First-principles data

| Formula | Space group | Case | Theory | Remark | Result |
|---|---|---|---|---|---|
| Zr12Sn3TcO32 | Fmm2 | - | r²SCAN | - | energy of formation -3.2 eV per atom |
| Zr3Re10N20 | Pmma | - | r²SCAN | - | energy of formation -0.5 eV per atom |
| hexagonal LaRuInH2 | P63/mmc | - | r²SCAN | - | bulk modulus 87 GPa |
| SrSnSe2 | C2/m | - | r2SCAN+rVV10 | - | density 5.22 g/cm³; energy above competing phases 49 meV/atom; cohesive energy 4.07 eV/atom |
| hexagonal Zr4W3Mo3Si2 | P-6m2 | - | r²SCAN | - | theoretical band gap 0.0 eV |
| tetragonal Mn3Ga | I4/mmm | (112) face | r²SCAN | - | surface energy 1.4 J/m² |
| hexagonal Pt2TlIn | P-6m2 | - | r²SCAN | - | shear modulus 31 GPa; Young's modulus 87 GPa |
| Nd2Te3O12 | C2/c | - | r²SCAN | - | volume 14 Å³ per atom |
| double perovskite Ca2MnWO6 | - | - | r2SCAN+U | - | volume 12 Å³ per atom |
| LiW8Si16N32 | Cm | - | r²SCAN | - | shear modulus 58 GPa; Young's modulus 146 GPa |
| rhombohedral Pb26BeS27 | R3m | - | r2SCAN+rVV10 | - | net moment 0.0 μB per atom |
| CaBi2O6 | P321 | interstitial Cu | r²SCAN | - | binding energy of one added Cu atom 0.60 eV; volume that one added Cu atom takes up 21.8 Å³; change of the cell's net moment with one Cu atom added 1 μB |
| tetragonal Hf2RuPdAs2 | I-42d | (103) face | r²SCAN | may be polar | surface energy 1.8 J/m² |
| rhombohedral TiNbMoN3 | R3c | - | r²SCAN | - | net moment 0.0 μB per atom |
| tetragonal Cd14TiSe16 | P-42m | copper at an interstitial site | r2SCAN+rVV10 | may include the filling of a band | binding energy of one added Cu atom -0.47 eV |
| triclinic KFeGe2SiO8 | P-1 | - | r2SCAN+U | - | density 3.26 g/cm³; energy above competing phases 31 meV/atom |